DFT results

Compound; System; Functional; Remark; E_act vs. separately adsorbed reactants [eV]
elementary step cyclo[C(CHCH3)CCHCHCH]* + O* -> cyclo[C(CHCH2)CCHCHCH]* + OH* on the Ru(10-15) surface; -; rev-vdW-DF2; this method missed its lab check; 0.91
reaction Mo(PhEt)* + O* → Mo(cyclo[C(CHCH3)CHCHCHCHCH])* + OH* on Mo(111); PhEt: ethylbenzene; rev-vdW-DF2; this method missed its lab check; 0.98